First-principles data

compound  space group  system  method  theoretical band-gap energy [eV]  measured
AgGaSnSe4  I-4, #82  -  HISS  2.23  AgGaSnSe4 (tetragonal): band gap 1.7 eV
Hf4PtCu  P4/mmm, #123  -  HSE06  0.00  -
Ag2SiSe3  P2_1/c, #14  -  r2SCAN50  4.34  -
MgCdZn2Se4  R3m, #160  -  HSE06  2.01  -
V2TaSn  Cmcm  -2.25% biaxial strain in the (001) plane, other dimensions held  BEEF-vdW  0.00  -
Zr2V2CN3  Pm, #6  -  HISS  0.00  -
Ag2Ni3Sn2  R-3m, #166  -  LDA  0.00  -
HgMg3Se3Te  P3m1, #156  -  M06-SX  1.41  -
Sr2In2O5  I-42m, #121  constrained to the Ba2In2O5 lattice  PBEsol  1.41  -
TaRu5Al4  P4/mmm, #123  -  PBEsol  0.00  -
Zn4Al3GaAs4O4  P1, #1  -  optB86b-vdW  0.54  -
Na2LaBiS4  P2/m, #10  -  r2SCAN  2.21  -
In2PbBr2I2  C2/m  -  r2SCAN  1.86  -
Cs2Rb2OIBr  I4mm  -  GW (G0W0@PBEsol)  2.54  -
Cu2HgSiSSe3  Cm, #8  -  r2SCAN  0.37  -
HgHCl  P1  -  LDA  1.68  -